First-principles data

- clean silicon (100) with p(2×2) buckled dimers versus amorphous HfO2 with OH groups at a density of 6.7 nm⁻², initial uptake of PCl3 with no inhibitor, precursor pressure of 10 Pa: transition-state theory on optB88-vdW//r2SCAN+rVV10 (no better than guessing on published processes) (remark: r2SCAN+rVV10 missed its lab check on sticking probabilities; first steps on ideal surfaces, not a film's selectivity; one patch of a glass that a learned potential made; the limits are for a further step that takes 1 s or no time; this approach missed its lab check on selectivity; uptake on bare Si may be too high) decadic logarithm of the rate of uptake on adsorbate-free Si normalised to that on HfO2 (lower bound, 400 °C) 2.3, decadic logarithm of the rate of uptake on adsorbate-free Si normalised to that on HfO2 (lower bound, 500 °C) 2.7, upper limit of log10 selectivity (ratio of uptake rates) for bare Si over HfO2 at 400 °C 3.5, upper limit of log10 selectivity (ratio of uptake rates) for bare Si over HfO2 at 500 °C 3.7